formula	symmetry	case	method	remark	result
tetragonal CaIn₆Sn	#123	neutral In monovacancy (site 2 of 2), 32 atoms per supercell, pure elements as reference	TM	doubtful: it includes the strain energy of another functional's geometry	defect formation enthalpy ΔH_f 0.97 eV
trigonal SnTe₂	#164	(0001) slab, d_slab = 17.1 Å	HSE06 hybrid DFT	doubtful: it includes the strain energy of another functional's geometry	surface energy σ 0.03 J/m²
orthorhombic Au₂Zn₂Al	#36	(010) slab, d_slab = 13.7 Å	DFT (PBEsol)	-	avg. NN distance r_NN 2.596 angstrom; geometric slab thickness excluding atomic radii 12.59 angstrom; minimum interatomic distance 2.500 angstrom
monoclinic Pb₃S₂Se	#15	(010) slab, d_slab = 19.0 Å	DFT (PBEsol)	doubtful: the gap is so narrow that the bands may be crossed or inverted	theoretical smallest valence-to-conduction band gap at the same k-point 0.072 eV
LaMnSbO6	P312	(11-20) surface, 10.2 Å film	r²SCAN+rVV10	-	maximum local spin moment 2.808 μB
monoclinic Sn₃Ge₃Si	#8	neutral Sn monovacancy (site 4 of 6), 42 atoms per supercell, pure elements as reference	r2SCAN meta-GGA	-	defect formation enthalpy ΔH_f 1.64 eV
tetragonal CaAu₂GaAl	#119	(100) slab, d_slab = 8.3 Å	r2SCAN meta-GGA	-	workfunction 3.97 eV
orthorhombic Ta₂Pd	#69	(001) slab, d_slab = 12.8 Å	MS0	doubtful: it includes the strain energy of another functional's geometry	surface energy σ 3.49 J/m²